Calculated properties

Ga₂AlN₃ in Immm, +1% uniaxial strain along [001]
functional: DFT-LDA
direction-averaged hole mass m_h (harmonic mean): 0.597 m_0
strain energy: 1.188 meV per atom
uniaxial stress (tension positive): 4.385 GPa

Ba2ZrTiO6 in P4/mmm, +2.4% uniaxial strain along [110]
functional: DFT (PBE)
direction-averaged hole mass m_h (harmonic mean): 1.312 m_0
strain energy: 5.814 meV per atom
uniaxial stress (tension positive): 5.561 GPa

ordered HfS₁.₅Se₀.₅ in P3m1
functional: PBE+D3(BJ)
direction-averaged hole mass m_h (harmonic mean): 0.295 m_0
isotropic shear modulus μ (Hill approximation): 27.65 GPa
VRH Young's modulus: 66.88 GPa
elastic stiffness c11: 137.1 GPa
elastic stiffness c12: 25.49 GPa

BaSrHf₂O₆ in P4/mmm, +4.5% shear strain between [110] and [001]
functional: r2SCAN meta-GGA
remark: doubtful
direction-averaged hole mass m_h (harmonic mean): 1.286 m_0